DFT results

W₂ReMoSn₂ (space group Cmcm); SevenNet-l3i5 (machine-learned potential); bulk modulus 136 GPa
Sc₂GaSn₃ (space group I4₁/amd); PET-MAD-S 1.6 (machine-learned potential); bulk modulus 62 GPa
Ba4Ca4ZnCd3 (space group Cm); PET-OMAD-S (machine-learned potential); bulk modulus 14 GPa
ZrW2CrMo2N6 (space group P312); MACE-MPA-0 (machine-learned potential); bulk modulus 321 GPa
La2Ru2SnSi (space group P4mm); GGA-PBEsol; bulk modulus 77 GPa
Zn₂SnSeS₃ (space group Cm); PET-MAD-S 1.6 (machine-learned potential); bulk modulus 47 GPa
In₃GaAlSb₅ (space group Imm2); GGA-PBEsol; bulk modulus 46 GPa
NbAuAl (space group I4mm); GGA-PBEsol; bulk modulus 170 GPa